Compound; Symmetry; Functional; Result; measured
lizardite (Mg₃Si₂O₅(OH)₄); P31m; r2SCAN+rVV10; "density 2.62 g/cm³; energy above competing phases -6 meV/atom; cohesive energy 5.24 eV/atom"; density 2.55 g/cm³ (lizardite)
ZrNiC₂; P4/nmm; r²SCAN; "density 7.03 g/cm³; cohesive energy 6.74 eV/atom; states at Fermi level 0.28 per eV per atom"; -
Cs₂NaTiBr₆; Fm3̄m; r2SCAN+rVV10; "density 4.21 g/cm³; energy above competing phases 0 meV/atom; cohesive energy 3.46 eV/atom"; -
Mg₂RuH₄; Cmcm; r2SCAN+rVV10; "density 3.69 g/cm³; energy above competing phases -30 meV/atom; cohesive energy 3.20 eV/atom"; -